{"formula": "CaHBr", "sg": "P4/nmm, no. 129", "xc": "PBEsol", "change of the gap with temperature near 300 K at a fixed lattice [meV/K]": -0.621, "electronic permittivity in PBEsol": 4.1, "static permittivity in PBEsol": 8.5, "mean energy of the polar phonons in PBEsol [meV]": 43}